We ran PBE+D3(BJ) on a sheet of CuSnO2 (space group P4mm) (1 layer) and found that its formation energy from the elements is -0.74 eV/atom.
When Ga2B3N2P3 (space group Cm) is calculated with DFT (LDA), the density of states within about 0.4 eV of the Fermi energy is 0.149 states/eV per atom.
We ran DFT-r2SCAN on Sn substituting for Ti (next to 3 S and 3 Se) in Ti3SeS2 (space group Cm) (1 in 18) (remark: doubtful: it includes the strain energy of another functional's geometry) and found that its ΔE_sub is 4.77 eV.
We ran DFT (LDA) on a 2D sheet of SnBiSbTe4 (space group R3m) (1-layer) and found that its electron affinity (EA) is 4.57 eV.
We ran vdW-DF-cx on neutral antisite Sn on the Ge sublattice (Sn_Ge) in SnGe (tin germanide) (space group P6_3mc) (36-site supercell) and found that its density of states within about 0.4 eV of the Fermi energy is 0.060 states/eV per atom.
When the Th-Ni-In compound ThNiIn (space group P-62m) is calculated with r2SCAN+SOC, the density of states within about 0.4 eV of the Fermi energy is 0.570 states/eV per atom.
When the (001) facet of Mg-Ag compound Mg2Ag (space group I4/mmm) (d_slab = 20.2 Å) is calculated with PBE+D2 (remark: doubtful: it includes the strain energy of another functional's geometry), the surface energy per unit area is 1.06 J m⁻².
When Ca-site Y (Y_Ca) in anhydrite (calcium sulfate) (space group Cmcm) (1 in every 8 substituted) is calculated with DFT-r2SCAN, the total spin moment ms of the cell is 1 μ_B.
We ran DFT (LDA) on RuCoSi2 (ruthenium cobalt silicide) (space group P4/mmm) and found that its density of states within about 0.2 eV of the Fermi energy is 0.480 states/eV per atom and its Fermi-surface average of vF is 3.802 10⁵ m/s.
When a (101)-oriented slab of RuNiSi4 (ruthenium nickel silicide) (approx. thickness: 13 Å, orientation: {111} (parent cubic basis), substitution: Al for outermost Si) is calculated with DFT (LDA), the E_vac − EF is 4.25 eV.
When the (110) facet of beta1-Cu3Al (space group Fm-3m) (d_slab = 6.2 Å) is calculated with DFT-PBE, the density of states within about 0.2 eV of the Fermi energy is 0.323 states/eV per atom.
When Zr-site Nb (Nb_Zr) in cubic perovskite calcium zirconate (Nb doping level: 12.5%) is calculated with DFT-HSE06 (remark: doubtful), the total spin moment ms of the cell is 0.500 μ_B and the maximum site-projected spin moment is 0.277 μ_B.